Computed values

Task: estimate the PBE0-D3(BJ) result for gaseous AlMe2Cl(PH3).
Answer: molecular dipole moment 4.41 D, HOMO energy, E_HOMO -7.36 eV, computed HOMO–LUMO gap 6.69 eV, zero point energy 261.0 kJ mol⁻¹, standard-state entropy at 298 K 420 J/(mol K) and strongest infrared absorption peak, harmonic wavenumber 686 1/cm

Q: What does LAK on r2SCAN geometries give for an In atom (neighbours O at 2.07, 2.08, 2.12 and 2.25 Å; nearest metal Ga at 2.96 Å; 2.14 Å from the defect) with the most spin in its sphere at an O vacancy (charge +1; the missing O was bonded to 2 In and 1 Ga; nearest metals Ga at 1.8 Å, In at 2.1 Å, In at 2.4 Å, In at 2.8 Å and Ga at 3.4 Å) in amorphous In-Ga-Zn oxide (In:Ga:Zn = 2:1:1) (remark: not checked against measurements; a learned potential made the glass; the isotropic part lacks core polarization; this form is never the stable one in HSE06)?
A: The a_iso(¹¹⁵In) is 1925 MHz, the principal value of A(¹¹⁵In) with the smallest magnitude is 1847 MHz, the intermediate-magnitude principal value of the ¹¹⁵In hyperfine tensor is 1851 MHz and the principal value of A(¹¹⁵In) with the largest magnitude is 2076 MHz.

Q: What does r2SCAN + a Boltzmann-Landauer line model give for a polycrystalline fluorite CoSi2 interconnect line with no liner (trench twice as deep as wide, 295 K, diffuse walls, grains as long as the conductor is wide) (remark: not checked against measurements; some of the line model's inputs missed their lab checks; the grain boundaries' resistance may not be converged; a grain boundary is taken without spin, though a magnetic state lies lower; the grain boundaries' resistance may depend on the cell)?
A: The R_line per unit length at trench CD = 8 nm is 3630 Ω/μm, the R_line per unit length at trench CD = 10 nm is 1940 Ω/μm, the R_line per unit length at trench CD = 15 nm is 639 Ω/μm, the R_line per unit length at trench CD = 20 nm is 296 Ω/μm and the R_line per unit length at trench CD = 50 nm is 29.3 Ω/μm.

Q: What does LAK on r2SCAN geometries give for an O atom (bonded to 1 In, 2 Ga and 1 Zn at 1.98 to 2.16 Å) in amorphous InGaZnO₄ cooled from the melt at 270 K/ps (defect-free, melt-quenched sample 6) (remark: such values missed their lab check; a learned potential made the glass; the sign means little, as η is near 1)?
A: The oxygen-17 quadrupolar coupling C_Q is 3.55 MHz.